Calculations on the etch step *ZrCl + HCl(g) → *ZrCl-Cl + H (on 1 O), where Cl is shared with Zr (HCl splitting its H-Cl bond; once the site has reacted with 1 HCl) on clean monoclinic ZrO2(001) surface (1.07 nm² slab model) with HSE06-D3(BJ)//r2SCAN+rVV10 (remark: the surface is metastable, as it has a lower form) yield a theoretical electronic gap of the starting thin slab model, counting surface states of 4.99 eV, a vacuum-referenced highest occupied eigenvalue of the slab prior to the step of -8.06 eV, a slab LUMO energy vs. vacuum before the reaction step of -3.07 eV and a theoretical band gap of the thin slab with adsorbed products, including surface states of 4.74 eV.
Calculations on P_S in sphalerite (ZnS) (μ_tot(q = +3) = 0 μB, μ_tot(q = +2) = 1 μB) with DD-r2SCAN (remark: it has rearranged away from the named sites; one charge is never the lowest (negative U); one vibration describes it poorly; from an extrapolated curve; such barriers missed their lab check, and real ones can be far lower) yield a classical electron-capture energy barrier from the crossing of the configuration-coordinate curves, initial charge +3 of 0.95 eV.